Computed values

PBEsol predicts that cubic TaBiSr2O6 [Fm-3m] (remark: without LO-TO splitting) has an ω_max(Γ) of 835 cm⁻¹.